DFT results

According to r2SCAN's bands fitted to HSE06's (with spin-orbit coupling), Ba3Sc2O6 (I4/mmm, tetragonal) has a HSE06 band gap of the underlying bands, including spin–orbit coupling of 3.43 eV.
According to DD-r2SCANH with spin-orbit coupling, Cu2BeSiS4 (I-42m) has a calculated bandgap energy of 2.91 eV.